Simulation summary

| Compound | Symmetry | Method | Remark | Highest zone-center phonon [cm⁻¹] |
|---|---|---|---|---|
| Ti5WZn2 | I4/mmm | PBEsol | without LO-TO splitting | 262 |
| SSe3Sr4 | Cmmm | PBEsol | without LO-TO splitting | 194 |